r2SCAN meta-GGA gives Mo2SiP (No. 26) (1:1 superlattice) a ρ of 7.104 g/cm3, a mean nearest-neighbour distance of 2.482 Å, a length of lattice vector a of 3.216 Å, a b of 6.449 Å, a lattice constant c of 5.657 Å and an average distance d_avg from P to the 8 nearest atoms of 2.553 Å.
HSE06+D3 predicts that Ga2Bi2SeS (Cm) (1 + 1 superlattice) has an average volume per atom of 28.7 A^3/atom.
DFT (PBEsol) predicts that Ga2Se2Te (I41md) has a computed band gap E_g of 1.58 eV.
HSE06 hybrid DFT predicts that intermetallic Mo4IrRhCo2 (No. 123) (1:1 superlattice) has an average volume per atom of 13.5 A^3/atom.